When MoRuSi (P$\bar{6}$2m) is calculated with WC, the DOS(E$_{F}$) is 1.218 states/eV per atom. When GeBiInSe$_{4}$ (I$\bar{4}$m2) is calculated with r²SCAN, the DOS(E$_{F}$) is 0.168 states/eV per atom. We ran r2SCAN+SOC on CoTe (P6$_{3}$/mmc) (+1.5% biaxial strain in (0001), no Poisson relaxation) and found that its DOS(E$_{F}$) is 0.730 states/eV per atom, its E(ε) − E(0) is 6.822 meV/atom and its average in-plane normal stress (+ tensile, − compressive) is 4.062 GPa. When AlGaSe$_{2}$Te (R3m) (lattice parameters set to SbGaSe$_{2}$Te values) is calculated with PBE+D3(BJ), the DOS(E$_{F}$) is 0.336 states/eV per atom. We ran GGA-PBEsol on WC-type TaC and found that its DOS(E$_{F}$) is 0.804 states/eV per atom and its mean magnitude of the group velocity on the Fermi surface is 3.866 10⁵ m/s. We ran LDA on NbMnCoGa (F-43m) and found that its DOS(E$_{F}$) is 0.116 states/eV per atom. We ran optB88-vdW on InGaAsSb (R3m) (+3% biaxial strain in (10$\bar{1}$0), no Poisson relaxation) and found that its DOS(E$_{F}$) is 0.132 states/eV per atom, its E(ε) − E(0) is 16.50 meV/atom and its average in-plane normal stress (+ tensile, − compressive) is 2.670 GPa. When Lu$_{3}$ScAg$_{4}$ (Im$\bar{3}$m) is calculated with GGA-PBEsol, the DOS(E$_{F}$) is 0.593 states/eV per atom. When TaWC$_{2}$ (P3m1) is calculated with GGA-PBE, the DOS(E$_{F}$) is 0.597 states/eV per atom and the mean magnitude of the group velocity on the Fermi surface is 3.713 10⁵ m/s. When BePbAs$_{2}$ (R3m) (lattice parameters set to BeSnAs$_{2}$ values) is calculated with GGA-PBE, the DOS(E$_{F}$) is 0.104 states/eV per atom. We ran LDA on TaMoS2Se2 (P3m1) and found that its DOS(E$_{F}$) is 0.496 states/eV per atom. When Pb2ZrTaO6 (Fm-3m) (on the lattice of Pb2TaTiO6) is calculated with LDA, the DOS(E$_{F}$) is 0.380 states/eV per atom.